First-principles data

Within BEEF-vdW, the monoclinic TaMgCaN$_{3}$(001) surface (P2$_{1}$/m) (7.7 Å thick layer) is found to have a calculated energy gap of 1.48 eV.

Within HSE12, a (100) thin film of GaInPd$_{2}$Ca (~9 Å thick, indexed on the ordered crystal's axes, outermost Ga replaced by Sn) is found to have a calculated energy gap of 0.00 eV.

orthorhombic SnZrSSe$_{3}$ (Pmn2$_{1}$) was studied in HSE06+D3(BJ), where its calculated energy gap equals 0.46 eV.

Within PBEsol, the tetragonal Rb(001) surface (I4/mmm) (5.3 Å thick layer) is found to have a calculated energy gap of 0.00 eV. When bulk Rb (Im-3m) is measured, the band gap is 0 eV (a metal, no gap).